Simulation summary

Formula; Space group; System; Functional; Result; experimental value
WMoIrCo; Pmmm; +2.4% biaxial strain in the (001) plane; PET-OMat-S (machine-learned potential); lowest optical phonon at the zone centre (negative if imaginary) 113.2 cm⁻¹; -
Sn2PbSi; P3m1; at 4.5 GPa; HSE06; lowest optical phonon at the zone centre (negative if imaginary) 17.12 cm⁻¹; -
Pb2CGe; P6_3mc; -; r2SCAN; lowest optical phonon at the zone centre (negative if imaginary) 24.94 cm⁻¹; -
Zr2P2O; C2/m; -3% biaxial strain in the (100) plane, other dimensions held; PET-MAD-S 1.6 (machine-learned potential); lowest optical phonon at the zone centre (negative if imaginary) 105.6 cm⁻¹; -
FeB2 (iron diboride); Pnma; -; PBEsol; "lowest optical phonon at the zone centre (negative if imaginary) 251.4 cm⁻¹; mean lattice thermal conductivity at 300 K 53.43 W/(m K); mean lattice thermal conductivity at 300 K with a single isotope of each element 55.82 W/(m K)"; -
TaNb2Pt3; P4/mmm; -; PBEsol; "lowest optical phonon at the zone centre (negative if imaginary) 73.90 cm⁻¹; resistivity from phonons at 300 K (in the basal plane) 9.728 μΩ cm; resistivity from phonons at 300 K (along c) 11.32 μΩ cm; electron-phonon coupling constant λ 0.335; electrons' mean free path at 300 K 9.262 nm"; -
CdHg3ZnS5; R3m; at 1 GPa; PET-OMat-S (machine-learned potential); lowest optical phonon at the zone centre (negative if imaginary) 20.66 cm⁻¹; -
In2Al3N5; R3m; -1% biaxial strain in the (0001) plane; PBEsol; lowest optical phonon at the zone centre (negative if imaginary) 60.09 cm⁻¹; -
BeCdGeTe4; I-4; -; HSE06; lowest optical phonon at the zone centre (negative if imaginary) 53.90 cm⁻¹; -
MnP-type platinum monogermanide; -; -; PET-OMat-S (machine-learned potential); lowest optical phonon at the zone centre (negative if imaginary) 26.79 cm⁻¹; -
Lu2YBiO6; R3; -; r2SCAN; "lowest optical phonon at the zone centre (negative if imaginary) 102.0 cm⁻¹; mean electronic relative permittivity 4.591; long-wavelength refractive index (mean over directions) 2.143; birefringence (extraordinary less ordinary index) -0.054"; -
CdWN2; P6_3mc; -; PET-OMat-S (machine-learned potential); lowest optical phonon at the zone centre (negative if imaginary) 24.10 cm⁻¹; -
Ta3Ir5; Amm2; at 6 GPa; r2SCAN; lowest optical phonon at the zone centre (negative if imaginary) 85.22 cm⁻¹; -
BeAg2TiS4; I-42m; -; LDA; lowest optical phonon at the zone centre (negative if imaginary) 47.20 cm⁻¹; -
Li2O; P42/mnm; -; PBEsol; "lowest optical phonon at the zone centre (negative if imaginary) 150.2 cm⁻¹; mean lattice thermal conductivity at 300 K 18.74 W/(m K); lattice thermal conductivity across the c axis at 300 K 15.09 W/(m K); lattice thermal conductivity along the c axis at 300 K 26.04 W/(m K); mean lattice thermal conductivity at 300 K with a single isotope of each element 19.33 W/(m K)"; -
GeSiC2; P-4m2; +2.4% biaxial strain in the (001) plane; PBEsol; "lowest optical phonon at the zone centre (negative if imaginary) 281.6 cm⁻¹; mean lattice thermal conductivity at 300 K 186.1 W/(m K); lattice thermal conductivity across the c axis at 300 K 203.8 W/(m K); lattice thermal conductivity along the c axis at 300 K 150.7 W/(m K); mean lattice thermal conductivity at 300 K with a single isotope of each element 266.3 W/(m K)"; -
Ti4N3; Cmmm; -; GFN1-xTB (tight binding); lowest optical phonon at the zone centre (negative if imaginary) 157.0 cm⁻¹; -
CdHfN2; I4_1/amd; on the lattice of MgHfN2; PBEsol; lowest optical phonon at the zone centre (negative if imaginary) 93.63 cm⁻¹; -
Cd4SnSiO8; I-4; -; PBEsol; lowest optical phonon at the zone centre (negative if imaginary) 44.74 cm⁻¹; -
RbKS5; Cm; at 4.5 GPa; PBEsol; lowest optical phonon at the zone centre (negative if imaginary) 57.04 cm⁻¹; -
CaYC4; Cmmm; +1% uniaxial strain along [001]; PBEsol; lowest optical phonon at the zone centre (negative if imaginary) 94.12 cm⁻¹; -
Sn2PbSiO8; C2/m; -; PET-MAD-S 1.6 (machine-learned potential); "lowest optical phonon at the zone centre (negative if imaginary) 105.0 cm⁻¹; mean lattice thermal conductivity at 300 K 10.16 W/(m K); mean lattice thermal conductivity at 300 K with a single isotope of each element 10.28 W/(m K)"; -
Mg4GaSn; P4/mmm; -; HSE06; lowest optical phonon at the zone centre (negative if imaginary) 92.89 cm⁻¹; -
LaAgPt2In2; Cccm; -; PET-OMAD-S (machine-learned potential); lowest optical phonon at the zone centre (negative if imaginary) -67.26 cm⁻¹; -
CoPtAl5; Cm; -; EAM (force field); lowest optical phonon at the zone centre (negative if imaginary) 89.63 cm⁻¹; -
YLaCu; Cmcm; -; HSE12; lowest optical phonon at the zone centre (negative if imaginary) 54.55 cm⁻¹; -
InGaSb2; P-4m2; +3.6% shear strain between [110] and [001]; PBEsol; lowest optical phonon at the zone centre (negative if imaginary) 34.13 cm⁻¹; -
AuCuHgSnS4; I-4; -; r2SCAN; lowest optical phonon at the zone centre (negative if imaginary) -37.60 cm⁻¹; -
ZnHg4Se2Te3; I-4m2; -; Stillinger-Weber (force field); lowest optical phonon at the zone centre (negative if imaginary) 30.86 cm⁻¹; -
AgAlS2 (silver aluminum sulfide); P-4m2; at 1 GPa; r2SCAN; "lowest optical phonon at the zone centre (negative if imaginary) 63.65 cm⁻¹; mean electronic relative permittivity 5.287; long-wavelength refractive index (mean over directions) 2.300; birefringence (extraordinary less ordinary index) 0.138"; AgAlS2 (chalcopyrite, I-42d) at ambient pressure: refractive index = 2.3
MgMn3SeSTe2; Pm; on the lattice of MgCd3SeSTe2; r2SCAN; lowest optical phonon at the zone centre (negative if imaginary) 45.72 cm⁻¹; -
AuIn2; I4/mcm; -; PBEsol; lowest optical phonon at the zone centre (negative if imaginary) 34.97 cm⁻¹; -